DFT results

Ca8Ta11AsO38 (P2), (11-1) surface by r²SCAN -> surface energy γ 0.97 J m-2
Ca$_{4}$MnO$_{5}$ (C2/m, No. 12), (201) surface by r²SCAN+U -> surface energy γ 0.99 J m-2
MnNi$_{6}$Zn (P4/mmm, No. 123), (100) surface by r²SCAN -> surface energy γ 2.24 J m-2
YbAu$_{2}$In (Fm$\bar{3}$m, No. 225), (211) surface by PBEsol -> surface energy γ 1.01 J m-2
Hf2TiO6 (P21/c), (011) surface by r²SCAN -> surface energy γ 1.43 J m-2
M-type gadolinium orthotantalate (C2/c, No. 15), (010) surface by r²SCAN -> surface energy γ 0.78 J m-2
Sc$_{3}$Si (P4$_{2}$/n, No. 86), (121) surface by r²SCAN -> surface energy γ 1.41 J m-2
Mg$_{2}$RhIn$_{5}$ (Cmcm, No. 63), (001) surface by r²SCAN -> surface energy γ 0.46 J m-2
Sc$_{6}$Pt$_{5}$ (Immm, No. 71), (110) surface by r²SCAN+rVV10 -> surface energy γ 1.59 J m-2
CuSn$_{2}$Sb$_{3}$ (Cc, No. 9), (11$\bar{1}$) surface by RPBE -> surface energy γ 0.32 J m-2
MgPa3O8 (Pm-3m), (221) surface by r²SCAN -> surface energy γ 1.07 J m-2
Mg$_{3}$Zn$_{12}$SiTe$_{16}$ (I$\bar{4}$m2, No. 119), (100) surface by r²SCAN -> surface energy γ 0.28 J m-2
Cr$_{4}$Al$_{13}$Si$_{4}$ (F$\bar{4}$3m, No. 216), (111) surface by r²SCAN -> surface energy γ 1.48 J m-2
Ge$_{5}$Te$_{6}$ (C2/m, No. 12), (10$\bar{1}$) surface by r²SCAN -> surface energy γ 0.19 J m-2
NiCu$_{2}$Zn (P4/mmm, No. 123), (001) surface, no spin by r²SCAN -> surface energy γ 1.81 J m-2
Zn$_{8}$MnTa$_{15}$N$_{32}$ (P1, No. 1), (1$\bar{1}$1) surface by r²SCAN -> surface energy γ 1.68 J m-2
Nb$_{2}$W (Fmmm, No. 69), (001) surface by r²SCAN -> surface energy γ 2.30 J m-2
Cs2Zn3SnP4 (Ibam), (001) surface by r²SCAN -> surface energy γ 0.27 J m-2
Y3InN (Pm-3m), (110) surface by r²SCAN+rVV10 -> surface energy γ 1.63 J m-2
YPdSn (P$\bar{6}$2m, No. 189), (11$\bar{2}$1) surface by r²SCAN -> surface energy γ 1.09 J m-2
NaUF$_{6}$ (Fm$\bar{3}$m, No. 225), (100) surface by r²SCAN+rVV10 -> surface energy γ 0.15 J m-2
kappa-phase Hf$_{9}$Mo$_{4}$B, (21$\bar{3}$1) surface by r²SCAN -> surface energy γ 2.44 J m-2
Ni$_{7}$Ge$_{4}$ (Cmcm, No. 63), (130) surface, no spin by r²SCAN -> surface energy γ 1.40 J m-2
Nb$_{2}$W$_{3}$Mo$_{4}$ (P$\bar{3}$m1, No. 164), (10$\bar{1}$0) surface by r²SCAN -> surface energy γ 3.32 J m-2
Cu$_{11}$Ga$_{3}$ (Amm2, No. 38), (071) surface by r²SCAN -> surface energy γ 1.32 J m-2
PtAg$_{2}$S (Cmcm, No. 63), (310) surface by RPBE (remark: perhaps lowered by a distortion) -> surface energy γ 0.28 J m-2
GaSb$_{15}$Br$_{48}$ (Cm, No. 8), (20$\bar{1}$) surface by r²SCAN+rVV10 -> surface energy γ 0.14 J m-2
AgCd$_{2}$GaS$_{4}$ (I$\bar{4}$2m, No. 121), (102) surface by r²SCAN -> surface energy γ 0.48 J m-2
Hf3V2Ge3 (P63/mcm), (10-11) surface by r²SCAN -> surface energy γ 2.14 J m-2
Ag$_{3}$P$_{11}$ (Cm, No. 8), (010) surface by r²SCAN -> surface energy γ 0.50 J m-2
BiMg$_{2}$VO$_{6}$ (Pnma, No. 62), (011) surface by r²SCAN -> surface energy γ 0.93 J m-2
Ti$_{2}$VC$_{2}$ (R$\bar{3}$m, No. 166), (0001) surface by r²SCAN -> surface energy γ 1.75 J m-2